First-principles data

PBE0-D3(BJ)//ωB97X-D3(BJ) predicts that the gas-phase dissociation HNEtMe → NHEt + CH3 (parent molecule: ethylmethylamine) (remark: not checked against measurements) has a bond dissociation energy D_0 of 3.33 eV.
GGA-PBEsol predicts that tantalum mononitride (P-6m2, No. 187) (WC-type, (0001)[1-100] shear under a constant hydrostatic pressure of 8 GPa, other stress components relaxed, stress and strain relative to the hydrostatic state) has a Cauchy shear stress at 1.4% shear strain of 3.83 GPa, a Cauchy shear stress at 3.5% shear strain of 9.52 GPa, a Cauchy shear stress at 7% shear strain of 18.5 GPa, a Cauchy shear stress at 10.5% shear strain of 26.3 GPa, a Cauchy shear stress at 12.2% shear strain of 29.0 GPa and a Cauchy shear stress at 14% shear strain of 30.9 GPa.
rev-vdW-DF2 gives the F adatom adsorbed above the outer S atomic plane of free-standing monolayer Janus 2H-MoSSe (remark: not checked against measurements) a binding energy of the free neutral atom to the sheet (positive if bound) of 1.80 eV.
scalar-relativistic CCSD(T) gives an isolated neutral Be–Mg atom pair (b = 0 trajectory on the lowest electronic state found, as a function of relative translational energy) (remark: not checked against measurements; less sure, as one determinant describes the pair poorly) an internuclear separation at closest approach for E = 10 eV of 1.299 angstrom and an internuclear separation at closest approach for E = 30 eV of 0.887 angstrom.
optB88-vdW//rev-vdW-DF2 predicts that CH₃C(C)C(CH)CH₂(a) → CH₃C(C)C(C)CH₂(a) + H(a) on the Ru(10-15) facet (remark: not checked against measurements) has a surface reaction energy ΔE, each adsorbate in its own cell of -0.86 eV.
ωB97M-V//ωB97X-D3(BJ) predicts that gaseous ScH2(OH) (name: dihydrido(hydroxo)scandium) has a H 1s weight in the hole orbital created by vertical ionization of 77 %, a Sc 3d weight in the hole orbital created by vertical ionization of 12 %, a proportion of the orbital losing an electron on vertical ionization that is not described by the free atoms' occupied shells of 6 % and a root-mean-square radius of the orbital emptied on vertical ionisation of 1.8 angstrom.
r²SCAN-D4/SMD//B3LYP-D4 predicts that the aqueous reaction of HF with TaO(OH)₂-NHTaO(OH)₂ (a model cluster for the oxidised surface of tantalum nitride) that breaks the Ta–N bond (3 added explicit waters, c(etchant) = 1 mol/L, via initial addition of the new group to the metal) (remark: this method missed its lab check; includes the metal's uptake of water; the metal may hold too few waters; forms with a further bridge, which can be much lower, were left out) has a Gibbs free energy of the reactant complex relative to the separated reactants at 25 °C of -88.2 kJ/mol, a Gibbs energy of activation for TS1 measured from the separated reactants (Ta-F formation and H transfer, 25 °C) of 18.5 kJ/mol, a free energy at 25 °C of the intermediate with the bond unbroken and a new non-aqua ligand on the metal centre, relative to the isolated reactants of -81.1 kJ/mol, a relative free energy of TS2 at 25 °C (Ta-N cleavage, separated reactants taken as zero) of 54.5 kJ/mol and a Gibbs free energy of the product complex relative to the separated reactants at 25 °C of -187.7 kJ/mol.
r²SCAN ΔSCF on HSE06 geometries predicts that a Si atom (bonded to 1 O at 1.61 Å and 3 N at 1.69 to 1.72 Å; at the interface) in a stack of Si₃N₄ with an overlayer of SiO₂ (remark: atoms' shifts narrowly missed their lab check; one small model of the interface; the frozen core made Si's shifts 12% too large in test molecules) has a Si 2p CLS vs. mean BE inside a-Si₃N₄ of 0.12 eV.